When the etch step (*Si)2(*SiI)SiI + HCl(g) → (*Si)2SiICl + *SiHI (HCl breaking the Si-Si dimer bond) on Si(100)-2×1 with the dangling bond of every dimer atom saturated by one I (periodic slab with a lateral area of 1.18 nm²) is calculated with r2SCAN+rVV10 (remark: includes the strain of a crowded layer), the out-of-plane dipole change per cell at the transition state (relative to the surface before reaction, positive outwards) is -0.06 e Å, the Hirshfeld charge at the saddle point on the Cl atom taking part in the reaction is -0.15 e, the Hirshfeld charge at the saddle point on the H atom taking part in the reaction is -0.04 e and the outward supercell dipole with surface-bound products minus that of the starting surface is 0.01 e Å.
When the etch step CH2F2(g) → CH2 (on 1 N) + 2 F (each on 1 Al), with the surface's Al-N formed, and Al-N parted (CH2F2 breaking its C-F bond) on clean AlN(10-10) surface (periodic slab with a lateral area of 0.93 nm²) is calculated with r2SCAN+rVV10 (remark: crowded by its periodic images), the outward supercell dipole with surface-bound products minus that of the starting surface is -0.33 e Å.
We ran r2SCAN+rVV10 on the etch step (*N)2(*NH)Si(OH) + H2O(g) → (*N)(*NH)Si(OH)2 + *NH (H2O breaking the Si-N back bond (to *N)) on a-Si3N4 surface at coverages of 4.3 nm⁻² for NH2 and 4.3 nm⁻² for NH (cleavage of the 1.86 Å bond of the Si initially coordinated by O at 1.64 Å and N at 1.71, 1.79 and 1.86 Å, cell area 1.16 nm²) (remark: its edge-sharing tetrahedra may be unusually reactive; one patch of a glass that a learned potential made; one site of one small amorphous model; the surface is metastable, as it has a lower form) and found that its outward supercell dipole with surface-bound products minus that of the starting surface is -0.01 e Å.
When a neutral Al atom on Si's site in Si(001)-2×1 with H termination (periodic cell with a 2.36 nm² cross section) is calculated with r2SCAN+rVV10 (remark: a state is metallic, and so sensitive to the k-mesh), the change in the cell's outward dipole (with Al in the second atomic layer, from the slab with Al in the ninth atomic layer) is -0.39 e Å and the change in the cell's outward dipole (with Al in the fourth atomic layer (between the dimer rows), from the slab with Al in the ninth atomic layer) is -0.31 e Å.